a-GaZnO (Ga:Zn = 1:5), Zn atom (with a share of the trapped electrons; neighbours O at 2.05, 2.08, 2.18 and 2.42 Å; nearest metal Zn at 2.65 Å; 1.62 Å from the defect) at an O vacancy with one H 2.4 Å away (charge -1; as H on metal; the missing O was bonded to 4 Zn; the metals nearest to the vacant site are Zn at 1.6 Å, Zn at 1.6 Å, Zn at 1.8 Å, Zn at 2.3 Å and Zn at 3.2 Å) | HSE06 on r²SCAN geometries (remark: such values missed their lab check; a learned potential made the glass; the structure isn't a minimum in HSE06; it may ionize in a larger cell; metals trap two of the electrons, and in HSE06 such forms are almost never as stable as charge +1) | ⁶⁷Zn NMR quadrupolar coupling parameter C_Q: 20.1 MHz | quadrupolar asymmetry: 0.12
a-GaZnO (Ga:Zn = 1:2), Zn atom (bonded to 4 O; 2.77 Å from the defect) at an O vacancy holding one H (charge -1; as H on metal; the missing O was bonded to 1 Ga and 3 Zn; nearest metals Zn at 1.7 Å, Ga at 1.9 Å, Zn at 1.9 Å, Zn at 2.0 Å and Zn at 3.5 Å) | r²SCAN (remark: such values missed their lab check; a learned potential made the glass; it may ionize in a larger cell; metals trap two of the electrons, and in HSE06 such forms are almost never as stable as charge +1) | ⁶⁷Zn NMR quadrupolar coupling parameter C_Q: 13.5 MHz | quadrupolar asymmetry: 0.23
a-GaZnO (Ga:Zn = 1:1), Zn atom (bonded to 4 O; 3.85 Å from the defect) at an O vacancy holding one H (charge -1; as H on metal; the missing O was bonded to 2 Ga and 1 Zn; nearest metals Ga at 1.4 Å, Ga at 2.0 Å, Zn at 2.0 Å, Ga at 3.3 Å and Ga at 3.5 Å) | r²SCAN (remark: such values missed their lab check; a learned potential made the glass; metals trap two of the electrons; includes a lasting rearrangement of the glass) | ⁶⁷Zn NMR quadrupolar coupling parameter C_Q: -28.7 MHz | quadrupolar asymmetry: 0.61